- amorphous InGaZnO4 (cooled at 270 K/ps), O atom (bonded to 2 Ga and 1 Zn; 3.63 Å from the defect) at interstitial H (charge -1; as a hydroxyl; nearest metals Ga at 2.2 Å, Ga at 2.3 Å, Ga at 2.6 Å, Zn at 2.7 Å and Ga at 2.8 Å): LAK on r2SCAN geometries (remark: such values missed their lab check; a learned potential made the glass; metals trap two of the electrons, and in HSE06 such forms are almost never as stable as charge +1; includes a lasting rearrangement of the glass) quadrupole coupling C_Q of ¹⁷O 3.61 MHz
- gaseous (SiH2O)3, name: cyclotrisiloxane: binary-encounter-Bethe (BEB) theory on Hartree-Fock orbitals with an ωB97M-V threshold (remark: not checked against measurements) electron energy at the peak of the ionization cross section 81 eV
- monoclinic hafnium oxide, Mo_i defect, charge -1, spin 1/2, about C1 symmetry, nucleus: Hf with 7 O at 2.04 to 2.25 Å, 5.28 Å from the atom with the most spin: r2SCAN on HSE06 geometries net spin on the atom (in its Voronoi cell) 0.007 electrons
- atomic N adsorbed on bare α-quartz SiO2(0001), closed by siloxane bridges, coverage 0.70 per nm²: r2SCAN+rVV10 (remark: at best metastable, as a reacted form is lower in r2SCAN+rVV10) net Bader charge on the adsorbate 0.00 e, vacuum level shift on adsorption 0.01 eV, magnitude of the adsorbate's Hirshfeld spin moment 2.95 μB